Calculated properties

Task: estimate the DFT (PBEsol) result for the band of the antisymmetric Si-H stretch of SiH2 bonded to I and O (one mode per cell) at the reacting site after the step O-H* + SiH2I2 → O-SiH2I* + HI on α-cristobalite SiO2(101) slab bearing 4.9 single silanols (≡Si-OH) per square nanometer of surface (lateral cell size 1.6 nm²) (remark: the product may have lower forms).
Answer: bond length averaged over the stretching bonds 1.488 Å

Task: estimate the rev-vdW-DF2//r²SCAN+rVV10 result for the reaction [C7H5O2]* + Ru(tmm)(CO)3 → [C7H5O2]Ru(tmm)(CO)2* + CO (Ru(tmm)(CO)3 = tricarbonyl(trimethylenemethane)ruthenium) at a full inhibitor layer of benzoic acid (bound by PhCOOH + NH2* → C7H5O2* + NH3; 4.3 per nm²), less one molecule per cell, on amorphous Si3N4 with surface densities of 4.3 NH2 and 4.3 NH per nm² (lateral cell area: 1.16 nm²) (remark: not checked against measurements; its edge-sharing tetrahedra may be unusually reactive; one patch of a glass that a learned potential made; the slab has a lower form).
Answer: ETS relative to the separated reactants 1.48 eV, barrier height measured from the adsorbed state 1.96 eV, reaction energy to the adsorbed products, relative to the separated reactants 1.34 eV and reaction energy from the separated reactants to the separated products 1.36 eV

Q: What does LAK on r²SCAN geometries give for an H atom (neighbours Zn at 1.65 Å (which has 3 O), Zn at 1.95 Å (5 O); nearest O at 2.69 and 2.78 Å) at an O vacancy holding one H (charge 0; as H on metal; the missing O was bonded to 1 In, 1 Ga and 1 Zn; nearest metals Ga at 2.0 Å, In at 2.0 Å, Zn at 2.1 Å, Zn at 2.8 Å and Ga at 3.0 Å) in amorphous InGaZnO4 quenched at 3 K/ps (remark: a learned potential made the glass; it may ionize in a larger cell; this form is never the stable one in HSE06)?
A: The local s spin magnetization inside the PAW sphere is 0.037 electrons.

Task: estimate the transition-state theory on r²SCAN+rVV10 (no better than guessing on published processes) result for the initial uptake of bis(ethylcyclopentadienyl)ruthenium after the inhibitor (dimethylamino)trimethylsilane (100 Pa; a layer with a one-molecule gap in each cell wherever it stays, which leaves SiOCH with none) on Si(100)-(2×1), with one OH and one H on each dimer, and every OH on the same side of the row versus methylated amorphous SiO2 (a model of SiOCH), with 2.8 Si-CH3 and 1.4 OH per nm² (precursor pressure of 10 Pa) (remark: this method missed its lab check on sticking probabilities; first steps on ideal surfaces, not a film's selectivity; one patch of a glass that a learned potential made; the limits are for a further step that takes 1 s or no time; the slab may have a lower form; this approach missed its lab check on selectivity; uptake on SiOCH may be too high).
Answer: lower limit of log10 of the uptake rate on hydroxylated Si over that on SiOCH (150 °C) -20.3 and upper limit of log10 of the uptake rate on hydroxylated Si over that on SiOCH (150 °C) -16.4

Q: What does transition-state theory on r²SCAN+rVV10 give for trimethoxy(phenyl)silane adsorbed on amorphous HfO2 with 6.7 OH per nm² (1.19 nm² cell, gas at 10 Pa) (remark: not checked against measurements; includes a surface proton's move; one patch of a glass that a learned potential made)?
A: The lg θeq for molecular adsorption at 250 °C, with no reactions considered is -2.0.

Task: estimate the transition-state theory on rev-vdW-DF2//r²SCAN+rVV10 result for the reaction HfCl4 → HfCl3* + Cl* at a full inhibitor layer of diethyl disulfide (bound by Et2S2 → 2 C2H5S*; 2.5 per nm²), less one molecule per cell, on clean (0001) surface of ruthenium (surface cell area 1.57 nm², p = 10 Pa) (remark: not checked against measurements; from a constrained structure, not a true saddle; the inhibitors move aside, over an unknown barrier; the product can fall back, so it assumes a further step that takes 1 s; with estimated vibrations).
Answer: log₁₀ of the net reaction rate per surface site (s⁻¹) at 150 °C, side reactions ignored -0.6, log₁₀ of the net reaction rate per surface site (s⁻¹) at 250 °C, side reactions ignored -0.4 and log₁₀ of the net reaction rate per surface site (s⁻¹) at 350 °C, side reactions ignored -0.2

Task: estimate the transition-state theory on optB88-vdW//r²SCAN+rVV10 result for the reaction Mo(NtBu)2(NMe2)2 → Mo(NtBu)(NMe2)2* + NtBu* (Mo(NtBu)2(NMe2)2 = bis(tert-butylimido)bis(dimethylamido)molybdenum) at a full inhibitor layer of butanethiol (bound by BuSH → C4H9S* + ½ H2; 5.9 per nm²), less one molecule per cell, on clean (110) surface of molybdenum (surface cell area 1.54 nm², p = 10 Pa) (remark: not checked against measurements; a surface atom is drawn up, over an unknown barrier; from a constrained structure, not a true saddle; its electronic state is in doubt; the final products' energy is unknown; with estimated vibrations).
Answer: log₁₀ of the net reaction rate per surface site (s⁻¹) at 150 °C, side reactions ignored -69.7, log₁₀ of the net reaction rate per surface site (s⁻¹) at 250 °C, side reactions ignored -57.6 and log₁₀ of the net reaction rate per surface site (s⁻¹) at 350 °C, side reactions ignored -49.4

Task: estimate the PBEsol on HSE06 geometries result for the divacancy (V_Ge–V_Ge) in germanium (Ge) (at the measured lattice, charge -3, spin 1/2, about C1 symmetry, nucleus: Ge with 3 Ge at 2.49 to 2.53 Å, 4.28 Å from the atom with the most spin) (remark: probably depends on the cell's size; sensitive to the k-mesh; rough, as it's sensitive to the k-mesh; the isotropic part lacks core polarization).
Answer: isotropic ⁷³Ge hyperfine constant -11.5 MHz and anisotropic ⁷³Ge hyperfine coupling constant b (A∥ = a + 2b) -0.94 MHz

Task: estimate the HSE06-D3(BJ)//r²SCAN+rVV10 with a ωB97M-V cluster correction result for the etch step (*Si)3SiBr + H2O(g) → (*Si)2SiBr(OH) + *SiH (H2O breaking the Si-Si back bond) on Br-covered Si(111) with one adatom bound to each topmost Si (periodic slab with a lateral area of 1.15 nm²) (remark: not checked against measurements).
Answer: reactant adsorption energy (negative if bound) -0.06 eV and product energy relative to the separated reactants 0.68 eV